* copper manganese iodide (Cu2MnI4) in I-42m, No. 121, (100) face: r2SCAN surface formation energy 0.13 J/m2
* thallium yttrium sulfide (TlY4S3) in P63/mmc, No. 194, (10-12) face: r2SCAN work function Φ 3.09 eV